DFT results

Q: What does r²SCAN give for LiSrGaAs2 [P3m1]?
A: The mass density is 4.55 g cm⁻³, the crystal binding energy relative to isolated atoms is 3.30 eV atom⁻¹ and the total DOS at the Fermi energy is 0.016 per eV per atom.